Crystal & Space group & System & Functional & Remark & Result \\
\hline
h-BN & P63/mmc & point defect Mg_B, at the measured lattice, charge +1, spin 1, about C3v symmetry, nucleus: N with 3 B at 1.44 to 1.45 Å, 2.42 Å from the atom with the most spin, mean of 6 alike & HSE & - & a_iso(¹⁴N) 3.44 MHz; ¹⁴N anisotropic hyperfine constant b (A∥ = a + 2b) 1.14 MHz; e²Qq/h (¹⁴N) 0.20 MHz; η 0.78; ∫(ρ↑ − ρ↓) dV over the atom's Voronoi cell 0.037 electrons; s contribution to the site's PAW-sphere spin magnetisation 0.003 electrons \\
diamond cubic Si & Fd-3m & Sn_Si–F_i pair, spin-polarized, total moment 0 μB at charge state +1 and 1 μB at charge state 0, not the lowest-energy structure but a metastable one at charge state +1 & HSE & it has rearranged away from the named sites; one charge is never the lowest (negative U); the pair isn't bound at some charges & offset ΔQ of the potential energy curve minima for charge states +1 and 0 3.08 amu^½ Å; largest atomic displacement between the +1 and 0 charge states 0.38 Å \\
4H-SiC & - & Sc_Si–V_C pair, C_h–Si_k site pair, total magnetization 0 μ_B (q = +1) and 1 μ_B (q = 0) & HSE & - & offset ΔQ of the potential energy curve minima for charge states +1 and 0 1.40 amu^½ Å; largest atomic displacement between the +1 and 0 charge states 0.12 Å \\
monoclinic (P21/c) HfO2 with Y on 12.5% of the cation sites and compensating vacancies on 3.12% of the O sites, with the dopants filling adjacent cation planes in turn, normal to the polar phase's b axis & - & stress-free, Hf28Y4O62 cell & r2SCAN+rVV10 & - & mean Bader net atomic charge on yttrium 2.22 e; mean Bader net atomic charge on hafnium 2.72 e; mean Bader net atomic charge on oxygen -1.37 e \\
the aqueous cleavage of the Si-Ge bond of Si(OH)2F-GeH3 (a cluster model of SiGe) by OH⁻ & - & 3 further explicit waters, etchant at 1 mol/L, associative path & ωB97M-V/SMD//B3LYP-D4 & this method missed its lab check & E_el(reactant complex) − E_el(separated reactants) -101.4 kJ mol⁻¹; electronic energy change from the separated reactants to the first transition state (forming the Si-O bond) -46.6 kJ mol⁻¹; relative electronic energy of the first intermediate (adduct, separated reactants = 0) -102.3 kJ mol⁻¹; E_el(TS2, Si–Ge cleavage) − E_el(separated reactants) -90.2 kJ mol⁻¹; E_elec rel. to isolated reactants (2nd intermediate, bond broken, new group on centre) -119.9 kJ mol⁻¹; electronic energy of TS3 (H transfer) relative to the separated reactants -94.1 kJ mol⁻¹ \\
NH3-mediated hydrolytic Ge–Ge scission of GeH(GeH3)2-GeH3, a cluster model for germanium, in water & - & 3 extra explicit H2O, [etchant] = 1 M, direct route, no adduct & ωB97M-V/SMD//B3LYP-D4 & this method missed its lab check; no saddle was found, so a constrained structure stands in for it & relative Gibbs free energy of TS1 (Ge-O bond making, Ge-Ge bond breaking, 25 °C, separated reactants = 0) 127.0 kJ mol⁻¹ \\
Zn-doped GaAlAs2 (P-4m2, 1.4×10²¹ cm⁻³, 12.5% of Al sites substituted) & - & atomically ordered alloy, neutral dopants on a regular lattice, r2SCAN cell of the dopant-free crystal & r²SCAN & not checked against measurements & mean linear strain ε_lin if the fixed-cell constraint were released -0.056 %; Δc/c upon cell relaxation -0.017 %; lattice strain ε_⊥c for an unconstrained cell -0.076 %; solute lattice expansion coefficient (linear strain per solute number density) -0.41 Å^3; computed lattice-strain component of ΔE_g upon doping 0.004 eV \\
NH2-terminated α-cristobalite SiO2(101) at 4.9 NH2 nm⁻² & - & etch step (*O)2SiF2 + HCl(g) → (*O)SiClF2 + *OH (HCl breaking the Si-O back bond; once the site has reacted with 1 HF), computational cell spanning 1.63 nm² in the surface plane & transition-state theory on HSE06-D3(BJ)//r2SCAN+rVV10 with a CCSD(T) cluster correction & r2SCAN+rVV10 missed its lab check on barriers; the surface is metastable, as it has a lower form & log10 of the reaction rate per free site in s⁻¹ from the gas phase at 1 Torr and 25 °C -19.0; log10 of the reaction rate per free site in s⁻¹ from the gas phase at 1 Torr and 250 °C -10.0; log10 of the reaction rate per free site in s⁻¹ from the gas phase at 1 Torr and 600 °C -5.1 \\
gallium zinc oxide (amorphous, 1 Ga per 1 Zn) & - & O atom (neighbours Ga at 1.89 Å (which has 4 O), Ga at 1.90 Å (4 O), Ga at 1.99 Å (4 O), Zn at 2.48 Å (4 O); 2.62 Å from the defect) at an O vacancy (charge +2; the missing O was bonded to 1 Ga and 3 Zn; nearest metals Ga at 2.2 Å, Zn at 2.7 Å, Zn at 2.8 Å, Zn at 2.8 Å and Zn at 3.1 Å), broadening of 1 eV, energy axis shifted so the ZnO peak matches experiment & r2SCAN with a full core hole & such values missed their lab check; a learned potential made the glass; includes a lasting rearrangement of the glass & O K-edge absorption onset at a cross section of 0.25 Mb 533.24 eV; O K-edge XAS intensity-weighted average energy (IWAE, 528–548 eV) 538.28 eV; O K-edge XAS peak position (only peak) 534.8 eV \\
gaseous PMe2(OSiMe3) & - & name: dimethyl(trimethylsiloxy)phosphine & G0W0@ωB97X-D3(BJ)//ωB97X-D3(BJ) & - & binding energy of the occupied level numbered 7 from the HOMO, degenerate sets counted once 13.3 eV; binding energy of the occupied level numbered 8 from the HOMO, degenerate sets counted once 13.6 eV; binding energy of the occupied level numbered 9 from the HOMO, degenerate sets counted once 14.0 eV; binding energy of the occupied level numbered 10 from the HOMO, degenerate sets counted once 14.4 eV; binding energy of the occupied level numbered 11 from the HOMO, degenerate sets counted once 14.6 eV; binding energy of the occupied level numbered 12 from the HOMO, degenerate sets counted once 14.9 eV \\
alpha-quartz GeO2 & - & Al_Ge–P_Ge pair, charge +1, spin 1/2, about C1 symmetry, nucleus: Ge with 4 O at 1.72 to 1.75 Å, 3.48 Å from the atom with the most spin & r2SCAN on HSE06 geometries & HSE06, which gave the structure, may spread the hole too far & e²qQ/h of ⁷³Ge 10.4 MHz; ∫(ρ↑ − ρ↓) dV over the atom's Voronoi cell -0.002 electrons \\
gas-phase ligand exchange between B(CH3)3 and SiH3N(CH3)2 to give B(CH3)2(N(CH3)2) and SiH3CH3 & - & - & ωB97X-D3(BJ) & - & length of the reacting B–C bond in the first reactant 1.58 Å; Mayer bond order of the first reactant's reacting boron–carbon bond 1.19; B Hirshfeld charge (first reactant) 0.20 e; length of the reacting Si–N bond in the second reactant 1.72 Å; Mayer bond index for the Si-N bond that reacts in the second reactant 1.11; Hirshfeld partial charge on the Si atom of the second reactant 0.34 e \\